Calculated properties

ZrMoCN (space group P-3m1, No. 164) ((0001) plane strained biaxially by -1.5%) was studied in PET-MAD-S 1.6 (machine-learned potential), where its strain energy per atom equals 6.129 meV atom⁻¹ and its average in-plane stress (σxx + σyy)/2 (tensile > 0) equals -5.588 GPa. Hf4C3N (space group R-3m) was studied in PBE (remark: doubtful: it includes the strain energy of another functional's geometry), where its formation enthalpy equals -1.22 eV atom⁻¹. NbCo (space group Pm-3m, No. 221) was studied in PET-OMat-S (machine-learned potential), where its highest Γ-point phonon frequency of the simulation cell equals 198.5 cm-1. Within PBEsol, NbAg (space group Cmmm, No. 65) (fixed MoAg cell) (remark: doubtful) is found to have a mean Fermi speed of 5.858 10⁵ m/s.